Pr4CuO7 (C2/m, monoclinic); DFT-r2SCAN; conduction-band effective mass: 1.70 mₑ
CH3O3PPb (R-3, rhombohedral); r²SCAN+rVV10; conduction-band effective mass: 1.50 mₑ
LiGaW2O8 (P2/c, monoclinic); DFT-r2SCAN; conduction-band effective mass: 4.30 mₑ
CuCm4O7 (C2/m, monoclinic); DFT-r2SCAN; conduction-band effective mass: 2.30 mₑ
Fe2TcCl8 (C2/m, monoclinic); r²SCAN+U+rVV10; conduction-band effective mass: 22.00 mₑ
C6H6O5S (P21/c); r²SCAN+rVV10; conduction-band effective mass: 5.40 mₑ
Cs2PuI2Br4 (I4/mmm, tetragonal); r²SCAN+rVV10; conduction-band effective mass: 26.00 mₑ
KH2Cl3 (C2/c, monoclinic); DFT-r2SCAN; conduction-band effective mass: 0.45 mₑ
VIrP (Pnma, orthorhombic); DFT-r2SCAN; conduction-band effective mass: 1.40 mₑ
Li2FeSnO4 (C2/c, monoclinic); r²SCAN+U; conduction-band effective mass: 0.46 mₑ
Cs3CaSn2Br9 (P-3m1); r²SCAN+rVV10; conduction-band effective mass: 0.49 mₑ
C20H15OPS2 (P-1, triclinic); r²SCAN+rVV10; conduction-band effective mass: 4.50 mₑ
MnP4O11 (P21/c, monoclinic); r²SCAN+U; conduction-band effective mass: 0.54 mₑ
Ho2UO6 (Immm); DFT-r2SCAN; conduction-band effective mass: 3.60 mₑ
LiPaCS (R-3m, rhombohedral); DFT-r2SCAN; conduction-band effective mass: 1.70 mₑ
C10H3Cl6NO (P21); r²SCAN+rVV10; conduction-band effective mass: 6.20 mₑ